Computed values

According to HSE06, CoNi2IrAl4 (space group Pmmm) has a Debye temperature from elastic wave velocities of 513.8 K.
According to PBEsol, Zr2TiPt3GeSi2 (space group Imm2) (remark: without LO-TO splitting) has a highest optical phonon frequency at Γ of 335 cm-1.
At the HSEsol level, ZrAl2 (space group P6/mmm) (-3% [1-100] uniaxial strain) shows a calculated band gap of 0.00 eV. When unstrained ZrAl2 (P63/mmc) is measured, the band gap is 0 eV (a metal, no gap).
At the HSE06 level, SnCoGe (space group F-43m) (remark: doubtful) shows a mean Fermi velocity ⟨v_F⟩ of 8.008 10⁵ m/s.
At the LDA level, Ni2CuIn (space group P4/mmm) shows a ΔH_f of -0.11 eV atom⁻¹.
At the PBEsol level, Co2Sn2Si (space group P-3m1) shows a ΔH_f of -0.18 eV atom⁻¹.
According to PBEsol, Pb3S2Se (space group I4/mmm) (P = 4 GPa) has an atomic volume of 25.0 Å3/atom.
At the PBEsol level, MnNi3S4 (space group P-43m) shows a calculated band gap of 0.00 eV.
According to MACE-MPA-0 (machine-learned potential), GaScInN3 (space group P2/m) (remark: without LO-TO splitting) has a highest optical phonon frequency at Γ of 576 cm-1.
At the HSE06 level, Ni2AuIn (space group P4/mmm) (remark: doubtful) shows a mean Fermi velocity ⟨v_F⟩ of 6.408 10⁵ m/s.
At the EV93 level, Cd2MgSeTe2 (space group P3m1) shows a conduction-band effective mass of 0.15 mₑ.
At the LDA level, InHCl (space group I4/mmm) (remark: doubtful: it relaxed to a cell whose proportions differ from the given one's by over 8%; without LO-TO splitting) shows a highest optical phonon frequency at Γ of 3982 cm-1.
According to RPA@PBEsol, FeInAl2 (space group I4/mmm) (remark: doubtful: it includes the strain energy of another functional's geometry) has a ΔH_f of 0.13 eV atom⁻¹.
At the LDA level, In3GaN4 (space group P-4m2) shows an atomic volume of 14.2 Å3/atom.
At the r2SCAN level, Cd4HgSeTe4 (space group I-4) (+2.4% uniaxial strain along [110]) (remark: without LO-TO splitting) shows a highest optical phonon frequency at Γ of 169 cm-1.
At the HSE06 level, NiCu5 (space group C2/m) shows a N(E) within ~0.4 eV of E_F of 0.289 states/eV per atom.
At the PBEsol+D3 level, RbAgH2I4 (space group I222) shows an atomic volume of 31.0 Å3/atom.
According to WC, PtCu3 (space group Pm-3m) (under uniaxial strain of +3% in the [110] direction, other dimensions fixed) has a N(E) within ~0.2 eV of E_F of 0.471 states/eV per atom and a mean Fermi velocity ⟨v_F⟩ of 5.612 10⁵ m/s.
According to PBEsol, Sc3GaAlN5 (space group I4mm) has a ΔH_f of -1.44 eV atom⁻¹.
According to PBEsol, NaLiCdI4 (space group P2/m) has a ΔH_f of -1.13 eV atom⁻¹.
According to PBEsol, ScZr4Sn (space group Cmmm) has a ΔH_f of -0.31 eV atom⁻¹.
At the LDA level, RhCu2 (space group P-62m) shows a magnetic moment of 0.00 μB per atom.
At the r2SCAN+D3(BJ) level, InGaS2Se (space group Cmc2_1) (under uniaxial strain of -2.25% in the [010] direction, other dimensions fixed) shows an E_strained − E_unstrained of 1.601 meV atom⁻¹ and an axial stress under uniaxial loading (tensile positive) of -1.041 GPa.
At the BLYP level, Li2RbPS4 (space group I-42m) shows a ⟨ε_∞⟩ of 3.915, a polarization-averaged long-wavelength refractive index of 1.979 and an extraordinary minus ordinary refractive index of 0.012.